Calculated properties

We ran r²SCAN on β-MnS and found that its shear modulus is 18 GPa and its Young's modulus of elasticity is 49 GPa. When NiPtAl (P6̄2m) is calculated with r²SCAN, the shear modulus is 80 GPa and the Young's modulus of elasticity is 212 GPa. When MgReB4 (Pbam) is calculated with r²SCAN, the shear modulus is 148 GPa and the Young's modulus of elasticity is 364 GPa. When CuPd(HCO₃)(NO₃)₃ (P2₁) is calculated with r2SCAN+U+rVV10, the shear modulus is 10 GPa and the Young's modulus of elasticity is 25 GPa. We ran GGA-PBEsol on Cu₃Zr₈N₁₂ (R3̄m) and found that its shear modulus is 40 GPa and its Young's modulus of elasticity is 111 GPa. We ran r²SCAN on Ti₂CO (Fd3̄m) and found that its shear modulus is 153 GPa and its Young's modulus of elasticity is 379 GPa. When Ta₃Ir₄Al₂Sb₃ (P4̄2m) is calculated with r2SCAN+rVV10, the shear modulus is 79 GPa and the Young's modulus of elasticity is 207 GPa. We ran r²SCAN on Hf₃ReSi₃ (Cmcm) and found that its shear modulus is 96 GPa and its Young's modulus of elasticity is 246 GPa. When ZnNb₄S₈ (P6₃mc) is calculated with r²SCAN, the shear modulus is 27 GPa and the Young's modulus of elasticity is 69 GPa. We ran r²SCAN on Zr4InN (P2/m) and found that its shear modulus is 55 GPa and its Young's modulus of elasticity is 142 GPa. We ran r2SCAN+rVV10 on Mg₂ZrTe₄ (P2/m) and found that its shear modulus is 26 GPa and its Young's modulus of elasticity is 64 GPa. We ran r2SCAN+rVV10 on KSr₂Mg₂S₂F₅ (I4/mmm) and found that its shear modulus is 44 GPa and its Young's modulus of elasticity is 109 GPa. When TiV2AlB4 (P63/mmc) is calculated with GGA-PBEsol, the shear modulus is 180 GPa and the Young's modulus of elasticity is 421 GPa. When AlAsI4Br2 (P-1) is calculated with r2SCAN+rVV10, the shear modulus is 6 GPa and the Young's modulus of elasticity is 15 GPa. When Sc₈ThN₉ (P3̄m1) is calculated with r²SCAN, the shear modulus is 151 GPa and the Young's modulus of elasticity is 364 GPa. When Ti₃SiB₅ (Cmcm) is calculated with r²SCAN, the shear modulus is 213 GPa and the Young's modulus of elasticity is 490 GPa.